Calculated properties

B3LYP predicts that MgB2O4 (magnesium metaborate) (No. 66) (remark: without LO-TO splitting) has a highest Γ-point phonon frequency of 1267 cm^-1.